Calculated properties

## RuAl (ruthenium monoaluminide) in Pm-3m, cubic, substitutional Cu on the Al site
r2SCAN + defect scattering theory results
remark: not checked against measurements
residual resistivity increase per at.% of defects, dilute limit: 6.02 μΩ cm per at.%

## a-SiO₂ slab with 4.1 surface OH per nm², reaction O-H* + HfCp(OMe)3 → O-Hf(C5H5)(OMe)2* + MeOH (HfCp(OMe)3 = (cyclopentadienyl)trimethoxohafnium) at a full inhibitor layer of bis(dimethylamino)dimethylsilane (bound by SiMe2(NMe2)2 + H* → SiC4H12N* + C2H7N; 2.1 per nm²), less one molecule per cell,, 1.45 nm² supercell, gas pressure 10 Pa
transition-state theory on rev-vdW-DF2//r2SCAN+rVV10 results
remark: not checked against measurements; one patch of a glass that a learned potential made; the reference layer relaxed to a lower form; the slab has a lower form; with estimated vibrations
log10(net TOF / s⁻¹) at 150 °C, without competing reactions: -0.7
log10(net TOF / s⁻¹) at 250 °C, without competing reactions: -1.6
log10(net TOF / s⁻¹) at 350 °C, without competing reactions: -2.2

## an isolated pair of neutral Si and Sb atoms, lowest electronic state found, classical scattering by the repulsive part of the potential, by centre-of-mass energy
scalar-relativistic Hartree-Fock results
remark: not checked against measurements
diffusion cross section at 100 eV: 4.08 Å²
diffusion cross section at 300 eV: 2.42 Å²
diffusion cross section at 1000 eV: 1.25 Å²

## rock-salt MgO with 2 Sr for Mg in 16 formula units, one quasi-random cell, stress-free, space group Fmmm, pseudocubic axes a ≤ b ≤ c, single domain at 0 K and fixed strain
GGA-PBEsol results
remark: the same calculation in r2SCAN+rVV10 missed its lab check; r2SCAN+rVV10 misses the rise in permittivity seen in real (Be,Mg)O films
isotropic average of the static dielectric tensor: 17.9
static dielectric constant ε0 in the a direction: 16.9
static dielectric tensor component εbb: 16.9
c-axis static κ: 20.0